Simulation summary

DFT-r2SCAN gives SnSi(PO4)2 in C2/m a splitting of the top two valence bands of 0.58 eV. DFT-r2SCAN gives Co3Ir in Pmm2 a volume magnetization μ_0M of 1.50 T and a DOS spin polarization at E_F of -36 %. DFT-r2SCAN predicts that HfRh2Pt8 in C2/m has a magnetic moment at the Rh site of 0.59 μB. DFT-r2SCAN predicts that Zn2Ga3Al6 in R-3m has an occupation n_3d per Zn atom of 9.9, an occupied Zn 3d band center relative to the Fermi level of -7.96 eV, an occupation n_4s per Ga atom of 1.2, an occupied Ga 4s band center relative to the Fermi level of -5.60 eV, an occupation n_4p per Ga atom of 2.0 and an occupied Ga 4p band center relative to the Fermi level of -4.65 eV. r2SCAN+rVV10 gives MnGa2Te3S in P1 an electron DOS effective mass of 0.60 m₀, an effective density of states for electrons at T = 300 K of 1.2e+19 cm⁻³, a gap to the next-higher conduction band in the same spin channel of 0.07 eV, a m_h* of 1.3 m₀, a m_dh* of 3.3 m₀ and a VB effective density of states at 300 K of 1.5e+20 cm⁻³. r2SCAN+rVV10 gives Sr3CaSe4 in P4/mmm a shortest Ca–Se bond length of 3.00 Å and a shortest Sr–Se bond length of 3.04 Å. r2SCAN+rVV10 predicts that KTlGa2Cl8 in R-3 has an electron DOS effective mass of 1.2 m₀, an effective density of states for electrons at T = 300 K of 3.2e+19 cm⁻³, an energy separation between the two lowest conduction bands of 0.35 eV, a m_h* of 12 m₀, a m_dh* of 19 m₀ and a VB effective density of states at 300 K of 2.1e+21 cm⁻³. r2SCAN+rVV10 predicts that CsKEu2Sb2 in P4mm has a distance to the convex hull of 45 meV/atom, an E_coh of 2.94 eV/atom, a D_calc of 4.61 g/cc and a formation enthalpy with spin-orbit coupling of -0.923 eV/atom. DFT-r2SCAN predicts that La3ScSn12 in P4/mmm has a G of 23.1 GPa, a tensile modulus of 61.4 GPa, a transverse contraction ratio of 0.33, a D_calc of 7.30 g/cc, an inverse volume compressibility of 60.4 GPa and an elastic anisotropy (universal index) of 0.83. DFT-r2SCAN gives Tb4Rh7Sb6 in Im-3m a volume per atom of 19.7 Å3/atom. r2SCAN+U gives Ba3Cr2SbO9 in Ama2 a size of the Sb NMR quadrupolar coupling C_Q of 17.5 MHz and a highest ν_NQR(Sb) of 4.80 MHz. DFT-r2SCAN gives Hf4CuGa in P4/mcc a L* of 76, a CIELAB a* (+ red, − green) of 1, a CIELAB yellow-blue coordinate b* of 5 and a C* of 5. DFT-HSE06 predicts that ScSe in P63/mmc has a computed electronic band gap of 0.00 eV. r2SCAN+rVV10 predicts that VSbSe3 in Pnma has a volume magnetization μ_0M of 0.20 T. DFT-HSE06 gives C14H13N3O3S in P21 a computed electronic band gap of 4.43 eV. DFT-r2SCAN gives LaPtAs in P63/mmc a C_abs/V of a small sphere in water (400–700 nm) of 12 μm²/μm³ and a C_abs/V of a small sphere in water (700–1350 nm) of 5.3 μm²/μm³.